Simulation summary

Q: What does WC give for Mg5 Se4 Sr1 Te2 [C2, no. 5] (remark: doubtful: it includes the strain energy of another functional's geometry)?
A: The mixing energy relative to SrMg5Te6 and SrMg5Se6 in the C2/m structure is 23.69 meV/atom.

Task: estimate the HSE06 hybrid DFT result for Mg5 Se1 Sr1 Te5 [Cm, no. 8].
Answer: mixing energy relative to SrMg5Te6 and SrMg5Se6 in the C2/m structure 13.17 meV/atom